DFT results

compound	system	method	effective coordination number of fluorine	average bond length l_av of F [Å]
tetragonal P42/nmc ZrO2 co-doped with Al on 3.12% of cation sites and F on 1.56% of anion sites	stress-free, one quasi-random Zr31AlO63F cell	r²SCAN+rVV10	1.1	1.919